Calculations on K adatom on a free-standing graphene monolayer with one missing C atom with RPBE on r²SCAN+rVV10 geometries (remark: the same calculation in r2SCAN+rVV10 missed its lab check) yield a binding energy at the most stable site, relative to the free atom (positive = bound) of 2.02 eV, a saddle-point energy for permeation relative to the free atom of 6.75 eV, a most favourable site energy, adatom on the perfect sheet taken as zero of -1.13 eV and an energy of the penetration transition state referenced to the adatom on the pristine sheet of 7.63 eV. With r²SCAN+rVV10//rev-vdW-DF2, we obtain for the reaction Mo(CH2CHCH2)Cp(CO)2* → Mo(CH2CHCH2)(CO)2* + (Cp)* on Mo(110) precovered with 4.6 H per nm² (1.75 nm² cell) (remark: the same calculation in rev-vdW-DF2 missed its lab check on clean surfaces' barriers; DFT didn't follow the whole path) an ETS − E(gas-phase reactant) of -3.73 eV.